DFT results

When Ba23ZnSb8(BO3)8 in P3m1 is calculated with HSEsol, the net moment is 0.00 μB/atom.
We ran r2SCAN+U on WVO5 in P2_12_12_1 (remark: the magnetic order is undecided) and found that its net moment is 0.14 μB/atom.
We ran r²SCAN on Co2TaN3 in Cmc21 and found that its net moment is 0.00 μB/atom.
When IrMnTe4 in P-3m1 is calculated with PBEsol, the net moment is 0.00 μB/atom.
We ran r2SCANh on beta-MoMgO4 and found that its net moment is 0.00 μB/atom.
We ran r2SCAN+D4 on Bi4GeSe7 in P-3m1 and found that its net moment is 0.00 μB/atom.
We ran r²SCAN on akimotoite (MgSiO3) in R-3 and found that its net moment is 0.00 μB/atom.
We ran r²SCAN on W2MoGeSi5 in Fmm2 and found that its net moment is 0.00 μB/atom.
We ran HSEsol on CuY2TlO4 in P-3m1 and found that its net moment is 0.00 μB/atom.
When TiGa2Ba4TeO12 in C2/m is calculated with r²SCAN, the net moment is 0.00 μB/atom.
When BaGa2ZrO6 in P-1 is calculated with r²SCAN, the net moment is 0.00 μB/atom.
We ran r²SCAN on Mn5GeB2 in I4/mcm and found that its net moment is 1.33 μB/atom.
We ran r²SCAN on Ba2TlF7 in P2_1/c and found that its net moment is 0.00 μB/atom.
We ran r²SCAN on TiZr2C3 in P-3m1 and found that its net moment is 0.00 μB/atom.
We ran r²SCAN on Hg2Nb2O7 in Fd-3m and found that its net moment is 0.00 μB/atom.
We ran r²SCAN on Ni3La4O12 in C2/m and found that its net moment is 0.00 μB/atom.